Computed values

TiVNi2SiGe3 (C2/m, No. 12) / GGA-PBEsol / formation energy per atom: -0.33 eV atom⁻¹
ZnCd3Ta2N6 (C2/m, No. 12) / r²SCAN / average ε∞: 9.941 / static refractive index n(0) averaged over directions: 3.153
rutile GeO2 (P4_2/mnm, No. 136), germanium-site magnesium, site fraction 1/8 / r²SCAN / cell parameter a: 4.448 Å / lattice parameter c: 2.890 Å / doped-site bond distance d_avg, averaged over the 6 nearest neighbours: 1.993 Å / per-atom volume change ΔV/V0: 2.413 %
rock-salt PuS, sulfur-site phosphorus, site fraction 1/16 / DFT-LDA / electronic density of states near the Fermi level (within about 0.4 eV): 2.814 states/eV per atom / spin polarisation in the vicinity of the Fermi level: 86.55 % / net spin magnetisation per cell: 86.32 Bohr magnetons / maximum spin magnetic moment on a single atom: 4.773 Bohr magnetons
SnGe2 (I41/amd) / N12 (remark: doubtful: it includes the strain energy of another functional's geometry) / formation energy per atom: 0.05 eV atom⁻¹
Ru2Co2NiSi10, (110) thin film, around 9 Å in thickness, indices relative to the ordered structure's axes, outermost Co exchanged for V / HSE (remark: doubtful: this k-mesh is coarse for a metal) / work function: 4.08 eV
Pd8Si2S (P-1, No. 2) / vdW-DF2 / electronic density of states near the Fermi level (within about 0.4 eV): 0.419 states/eV per atom
L12 PtNi3 / AM05 / electronic density of states near the Fermi level (within about 0.4 eV): 1.544 states/eV per atom / spin polarisation in the vicinity of the Fermi level: -49.23 % / maximum spin magnetic moment on a single atom: 0.679 Bohr magnetons
Pt2B, (010) thin film, thickness ~8 Å, Ni replacing the outermost Pt atoms / r²SCAN / calculated band gap Eg: 0.00 eV
VCr3 (P4/mmm, No. 123), vanadium-site niobium, site fraction 1/8 / r²SCAN / electronic density of states near the Fermi level (within about 0.4 eV): 0.590 states/eV per atom
CsTl2NbTeSe3 (Cm, No. 8) / PET-OMat-S (machine-learned potential) / volume per atom: 38.0 A^3/atom
GeTe(001) surface (P4/m, No. 83), 9.9 Å thick film / r²SCAN / ionisation energy: 5.16 eV
WMoIrAg(001) surface (Pmma, No. 51), 9.8 Å thick film / r²SCAN / work function: 4.21 eV
Mg2Mo3O8 (P63mc), Zr substituting for Mg (4-fold site), 1 in 4 / optB88-vdW (remark: doubtful: this method may have relaxed the cell to another structure than the given one) / calculated max. energy gap near EF: 0.381 eV / calculated HOMO-LUMO gap: 0.000 eV
AgGaS2O8 (C2/m) / SevenNet-l3i5 (machine-learned potential) / volume per atom: 13.5 A^3/atom
V5Cr4Zn (P4/mmm, No. 123) / MACE-MPA-0 (machine-learned potential) / elastic constant C44: 59.93 GPa / VRH Poisson's ratio: 0.334